Q: What does HSE06 give for the (01-120) surface plane of CdGa4As4Se (R3m) (outermost layer CdGa4As4Se, subsurface CdGa4As4Se, from the bulk band edges)?
A: The electron affinity is 4.31 eV.